* Cu2TlAlS4 (space group I-42m): PBEsol bulk elastic modulus 77 GPa
* ordered Zr0.25Ti0.75B (space group Pmm2, orthorhombic): PBEsol bulk elastic modulus 201 GPa
* ZnRh2Sr (space group R-3m, rhombohedral): SevenNet-l3i5 (machine-learned potential) bulk elastic modulus 65 GPa
* GaPtGe (space group F-43m, cubic): PBEsol bulk elastic modulus 131 GPa
* BiSrRb (space group P4/nmm, tetragonal): PET-OMat-S (machine-learned potential) bulk elastic modulus 13 GPa
* ordered Cd0.5Hg0.5S0.5Te0.5 (space group Cm, monoclinic): PET-OMAD-S (machine-learned potential) bulk elastic modulus 48 GPa
* Zn3BeS3Se (space group R3m, rhombohedral): PBEsol bulk elastic modulus 79 GPa
* La2Ba2O2SeS2 (space group C2/m, monoclinic): SevenNet-0 (machine-learned potential) bulk elastic modulus 35 GPa
* PdCaGeSi2 (space group I4mm, tetragonal): HSE06 bulk elastic modulus 94 GPa
* Mn2LuSb2 (space group P-3m1, trigonal): MACE-MPA-0 (machine-learned potential) bulk elastic modulus 52 GPa
* YCd2SbO6 (space group R3, rhombohedral): PBEsol bulk elastic modulus 155 GPa
* ZnPb3SeTe3 (space group Pm, monoclinic): MACE-MPA-0 (machine-learned potential) bulk elastic modulus 29 GPa
* Ag2SrGeS4 (space group I222, orthorhombic): PBEsol bulk elastic modulus 51 GPa
* Al2Cu2S3O (space group Pm, monoclinic): PBEsol bulk elastic modulus 91 GPa
* Fe4V (space group I4/mmm, tetragonal): PET-OMat-S (machine-learned potential) bulk elastic modulus 159 GPa
* Au2SnGeAs2 (space group P1): MACE-MPA-0 (machine-learned potential) bulk elastic modulus 45 GPa